Simulation summary

HSE06 predicts that the Zn_Pt defect in Mg6Rh2Pt (P-3m1) (1/4 substitution) has a ΔE_sub of 2.33 eV.